NbVO5 in P4/nmm | optB88-vdW | hole mass (harmonic mean over directions): 2.260 m_e
C2CuN2Se2 in C2/m, at 1 GPa | SOGGA11 (remark: doubtful) | net moment: 0.00 μB per atom
Zn3Be2Se5 in R3m | PBEsol | energy of formation: -0.68 eV per atom
PbSn3Ag4Ba2 in P-4m2 | r²SCAN | density: 7.706 g/cm³ | mean distance to the nearest neighbour: 2.990 Å | lattice constant a: 4.871 Å | lattice constant c: 11.53 Å | mean distance from the Pb site to its 4 nearest neighbours: 2.909 Å
Sc2Sr3O7 in I4/mmm | PBEsol | energy of formation: -2.87 eV per atom
GaSnF5 in Immm | PBEsol (remark: doubtful) | hole mass (harmonic mean over directions): 1.504 m_e
Al2Ga3P4As in R3m | optPBE-vdW | volume: 21.6 Å³ per atom
Bi2ZnNb6 in P-62m | mBEEF | volume: 19.1 Å³ per atom
NaCuSe in P63/mmc | BEEF-vdW (remark: without LO-TO splitting) | top optical phonon: 261 cm⁻¹
Al5Ir6Si in Cmmm, on the lattice of Co6Al5Si | PBEsol | density of states within about 0.4 eV of the Fermi level: 0.491 states/eV per atom
GaIn3Y4O12 in P-1 | GW (G0W0@r2SCAN) | calculated band gap: 4.65 eV
chalcopyrite AgGaS2 in I-42d | HSE06 | calculated band gap: 2.27 eV [experiment: band gap 2.62 eV (298 K)]
LiAs3O8 in C2/m | G0W0+BSE | binding energy of the lowest direct exciton: 0.653 eV | energy of the lowest bright exciton: 3.974 eV | refractive index at 589 nm with excitons: 1.818
AuSbO2 in R-3m, -2% biaxial strain in the (0001) plane | AM05 | calculated band gap: 0.00 eV
RuZrSi in P-62m | r²SCAN | density of states within about 0.2 eV of the Fermi level: 0.414 states/eV per atom
Pd2PtCoSi5 in P3m1, -1.5% uniaxial strain along [0001] | r²SCAN | volume: 15.2 Å³ per atom